When an N vacancy (charge 0; spin moment 1 μB; 3.7 Å into the amorphous Si3N4 from the interface at the N face (000-1) of Al0.25Ga0.75N; nearest its centre are Si at 1.1 Å, Si at 2.2 Å and Si at 2.3 Å) in a stack of Si3N4 on the polar faces of Al0.25Ga0.75N is calculated with PBEsol on HSE06 geometries (remark: atoms' shifts narrowly missed their lab check; one small model of the interface; the carrier is trapped on other atoms nearby), the defect-induced initial-state Si 2p CLS of a single atom at 1.1 Å from the centre of the defect is -1.01 eV, the defect-induced initial-state Si 2p CLS of a single atom at 2.2 Å from the centre of the defect is -1.18 eV, the defect-induced initial-state Si 2p CLS of a single atom at 2.3 Å from the centre of the defect is -1.29 eV, the defect-induced initial-state N 1s CLS of a single atom at 2.6 Å from the centre of the defect is 0.18 eV, the defect-induced initial-state N 1s CLS of a single atom at 2.7 Å from the centre of the defect is -0.05 eV and the defect-induced initial-state N 1s CLS of a single atom at 2.8 Å from the centre of the defect is 0.28 eV.